{"formula": "orthorhombic InScY₂N₄", "sg": "Cmmm, #65", "xc": "DFT (PBEsol)", "hole effective mass m_h* harmonically averaged over directions [mₑ]": 0.365, "G_VRH [GPa]": 116.5, "Hill-averaged Young's modulus [GPa]": 286.7, "Poisson's ratio from the Hill-averaged bulk and shear moduli": 0.230, "polycrystalline longitudinal sound velocity [km s⁻¹]": 7.322}
{"formula": "trigonal RuMn₂C₆P₆", "sg": "P3̄1m, #162", "xc": "PBEsol+SOC", "remark": "not the ground state", "net magnetic moment μ [μ_B/atom]": 0.67}
{"formula": "tetragonal CdMnV", "sg": "I4mm, #107", "xc": "r2SCAN meta-GGA", "enthalpy of formation [eV per atom]": 0.26}
{"formula": "Mg2Hg2SSe3", "sg": "P3m1", "xc": "r2SCAN meta-GGA", "enthalpy of formation [eV per atom]": -0.86}
{"formula": "CsSrInI6", "sg": "P312", "xc": "PBEsol+D3(BJ)", "remark": "doubtful", "hole effective mass m_h* harmonically averaged over directions [mₑ]": 4.639}
{"formula": "tetragonal PtCaSiGe₂", "sg": "I4mm, #107", "xc": "HSE06 hybrid DFT", "remark": "without LO-TO splitting", "highest phonon wavenumber at q = 0 (without LO–TO splitting) [1/cm]": 372}
{"formula": "triclinic PdS₂Cl₆", "sg": "P1̄, #2", "case": "P = 3 GPa", "xc": "HSE06+D3", "calculated band-gap energy [eV]": 2.80}
{"formula": "Au2AgAl", "sg": "C2/m", "case": "on the lattice of Au2AgZn", "xc": "HSE06 hybrid DFT", "remark": "without LO-TO splitting", "highest phonon wavenumber at q = 0 (without LO–TO splitting) [1/cm]": 240}